Simulation summary

When Ta5MoN6 (space group P-6) is calculated with r2SCAN+D3(BJ), the mean density of states in a window of roughly ±0.4 eV centred on EF is 0.280 states/eV per atom.
When the Y5RhPd4(101) surface (space group P4/mmm) (10.1 Å film) is calculated with r2SCAN+rVV10, the surface energy γ is 1.7 J/m².
We ran rev-vdW-DF2 on P4Se3S3 (space group P21) (remark: doubtful: it relaxed to a cell whose proportions differ from the given one's by over 8%) and found that its hole conductivity effective mass (directional harmonic mean) is 1.159 m₀ and its energy relative to the composition-weighted average of P2S3 and P2Se3 in their P21/c forms is 3.481 meV per atom.
We ran HSE06+D3 on ZrCl2I2 (space group C2/c) and found that its mass density is 3.727 g/cc, its average distance from each atom to its closest neighbor is 2.542 angstrom, its unit cell dimension a is 13.33 angstrom, its unit-cell parameter b is 7.899 angstrom, its lattice constant c is 7.039 angstrom and its angle β between the conventional lattice vectors a and c is 90.09 deg.
When the B1 AmP(110) surface (6.0 Å film) is calculated with HLE17, the computed bandgap is 0.0 eV.
We ran HSE06 on PdZn5 (space group Cmmm) and found that its mean density of states in a window of roughly ±0.2 eV centred on EF is 0.208 states/eV per atom.
We ran TPSS on the neutral Va_Sc defect in C15 ScIr2 (space group Fd-3m) (24-atom cell) and found that its mean density of states in a window of roughly ±0.4 eV centred on EF is 0.798 states/eV per atom.
When ZrAu (space group P4/nmm) is calculated with r²SCAN, the unit cell dimension a is 3.540 angstrom and the lattice constant c is 6.356 angstrom.
We ran r2SCAN+rVV10 on the Cl_O defect (2-fold site) in NaCdVO4 (space group Cmcm) (1 in 16) (remark: doubtful: differences from other cells or methods may come from unequal k-meshes, smearings or other settings) and found that its largest local magnetic moment (spin contribution) is 0.705 μ_B.
When Ge14SbSe20 (space group R-3) is calculated with BEEF-vdW, the mean density of states in a window of roughly ±0.4 eV centred on EF is 0.470 states/eV per atom.
When the (001) surface of KAu3Sn3 (space group Pmmn) (9.3 Å film) is calculated with TM, the mean density of states in a window of roughly ±0.2 eV centred on EF is 0.428 states/eV per atom.
We ran PBEsol on the Ba2Y2O5(010) surface (space group C2/m) (6.4 Å film) and found that its surface energy γ is 0.9 J/m².
When the (100) surface of AgCd2GaS4 (space group I-42m) (8.6 Å film) is calculated with PBEsol, the E_vac − E_VBM is 6.2 eV.
We ran rVV10 on the neutral Va_Se defect (site 7 of 7) in ordered HfSe1.75Te0.25 (space group P3m1) (36-atom cell, from the pure elements) and found that its formation energy E_f is 3.6 eV.
We ran r2SCAN+SOC on InB4Sb5 (space group Cm) and found that its mean density of states in a window of roughly ±0.4 eV centred on EF is 0.090 states/eV per atom.
We ran r²SCAN on Ba2N2Cl (space group C2/c) and found that its mean density of states in a window of roughly ±0.4 eV centred on EF is 0.404 states/eV per atom.
We ran r2SCAN+rVV10 on the Pb_V defect in MgV2O4 (space group I4_1/amd) (1 in 8) (remark: doubtful: it includes the strain energy of another functional's geometry) and found that its ΔE_sub is 5.3 eV.
We ran r²SCAN on ordered NbPdSi0.25Ge0.75 (space group Pm) and found that its heat of formation is -0.6 eV atom⁻¹.
We ran HSE06 on a (010) film of Sc3In2Se6 (about 12 Å thick (on the ordered crystal's own axes)) and found that its computed bandgap is 0.0 eV.
We ran HSE06 on PdAgF6 (space group P-1) (remark: doubtful: the average over energy may be far from the value at the Fermi level itself, and can even change the other way) and found that its mean density of states in a window of roughly ±0.4 eV centred on EF is 0.333 states/eV per atom.
When HgZn4S3Te2 (space group Cm) is calculated with PET-OMat-S (machine-learned potential) (remark: without LO-TO splitting), the highest-frequency Γ mode without LO–TO splitting is 301 cm-1.
We ran r2SCAN+rVV10 on a neutral Al vacancy (next to 5 Al, 5 Co and 4 Ru) in RuCo3CuAl3 (space group P4mm) (32-atom cell) and found that its mean density of states in a window of roughly ±0.4 eV centred on EF is 0.641 states/eV per atom, its degree of spin polarisation around EF is -37.03 %, its net spin magnetic moment per cell is 17.56 μ_B and its largest local magnetic moment (spin contribution) is 2.046 μ_B.
When the Zr3In2Al(110) surface (space group P4/mmm) (6.5 Å film) is calculated with r2SCAN+SOC, the vacuum work function is 3.9 eV.
When Ga5As2Sb3 (space group I-4m2) is calculated with GAM (remark: doubtful: the gap is so narrow that the bands may be crossed or inverted), the computed minimum direct band gap is 0.121 eV.